formula	case	functional	remark	monolayer thickness (top atom of the uncoated surface to top atom of the molecules, excluding H) [angstrom]
bare Ta(110) surface	ordered monolayer of the carboxylic acid C9H18O2 (R-COOH → RCOO* + ½ H2, R = octyl), 1-molecule cell, 4.35 molecules/nm²	rev-vdW-DF2	this kind of calculation missed its lab check; a carboxylate has bent over, and binds through its carbon too	9.9